Calculated properties

compound; symmetry; system; method; remark; result
the reaction CH3CH2I* → C2H5* + I* on Mo(110) precovered with 2.3 (Cp) per nm²; -; 1.75 nm² cell; harmonic transition-state theory on RPBE//rev-vdW-DF2; -; "log10 of the forward rate coefficient in s⁻¹ at 200 °C 8.4; log10 of the forward rate coefficient in s⁻¹ at 300 °C 9.2; log10 of the forward rate coefficient in s⁻¹ at 400 °C 9.8; log10 of the reverse reaction rate per site in s⁻¹ at unit coverages and 300 °C -2.4"
elementary step CH₃CH₂OH* → CH₂CH₂OH* + H* on F-covered Rh(111) with 9.9 preadsorbed F atoms per nm²; -; 1.01 nm² cell; RPBE//rev-vdW-DF2; -; "forward activation barrier from the adsorbed reactant 1.46 eV; reverse barrier referenced to the products adsorbed separately 0.31 eV; difference in gas-referenced transition-state energy between the covered and clean surfaces (covered − clean) -0.28 eV"
aminated monoclinic HfO2(001), with 3.8 bridging NH2 and 3.8 bridging OH per nm²; -; "F atom (in C4F5; bonded to C; F-C 1.36 Å) of reacted hexafluorobutadiene (split into C4F5 (on O) and F (on Hf)), coverage 0.95 per nm²"; r2SCAN on r2SCAN+rVV10 geometries; "the surface is metastable, as it has a lower form; other products may be lower"; ground-state Bader charge of F -0.65 e
Ni2Al3; P-3m1; He trapped at a vacancy of Ni, He next to 8 Al and 5 Ni; DFT (r2SCAN); "not checked against measurements; a site further from the vacancy may bind it more"; "interstitial He–vacancy binding energy without zero-point correction (positive = attractive) 0.01 eV; binding energy E_b between the vacancy and the He interstitial (zero-point vibrations included, positive if binding is favourable) 0.01 eV"
the gas-phase reaction Ru(C2H5)Cp(CO) + Si(NH2)(OSiH3)3 → RuH(NHSi(OSiH3)3)(C2H5)Cp(CO); -; "second reactant: a molecular model of an amino group on oxide; surface modeled: silicon oxynitride"; PW6B95-D3(BJ)//ωB97X-D3(BJ); not checked against measurements; Δ‡H at 298 K (singlet PES, referenced to separated reactants) 63.8 kJ/mol
4H-SiC; P63mc; Cl on C's site next to interstitial H, on the hexagonal site of C, net spin 0 μB at charge 0 and 1 μB at charge -1; hybrid DFT (HSE06); "a lower electronic state was found; depends on the cell's size; such values missed their lab check"; "lattice relaxation energy in charge state 0, starting from the relaxed structure of charge state -1 0.61 eV; S (q = 0, from the q = -1 geometry) 11; effective phonon energy ħΩ in charge state 0, along the 0/-1 configuration coordinate 51 meV; lattice relaxation energy in charge state -1, starting from the relaxed structure of charge state 0 0.46 eV; S (q = -1, from the q = 0 geometry) 8.9; effective phonon energy ħΩ in charge state -1, along the 0/-1 configuration coordinate 46 meV"
SrF2; Fm-3m; fluorite-type structure, in shear on (001) along [110], other stresses relaxed; DFT (r2SCAN); -; "relative volume change at 1.4% shear strain 0.0 %; relative volume change at 3.5% shear strain 0.0 %; relative volume change at 7% shear strain 0.1 %; relative volume change at 10.5% shear strain 0.3 %; relative volume change at 14% shear strain 0.5 %; relative volume change at 17.5% shear strain 0.7 %"
rhombohedral Bi₂Te₃; -; Na dopant on a Bi site (Na_Bi); hybrid DFT (HSE06); -; "Na–Te nearest-neighbour bond length for charge -2 3.13 angstrom; off-centre displacement of the Na atom at charge -2 0.02 angstrom"